Computed values

Compound  Space group  Method  Energy of mixing from WSi2 and WGe2 in the P6222 structure [meV/atom]
WSiGe  P3_212  SCAN  31.56